Calculated properties

Q: What does r2SCAN meta-GGA give for a V_Y⁰ center in Ag₂Y₇CaGeSi₆As₃ (Cm, no. 8) (Y-rich growth conditions)?
A: The E_form is 4.71 eV.

Task: estimate the r2SCAN meta-GGA result for Cd₂Si₃Se₈ (P4̄, no. 81).
Answer: volume per atom 27.1 A^3/atom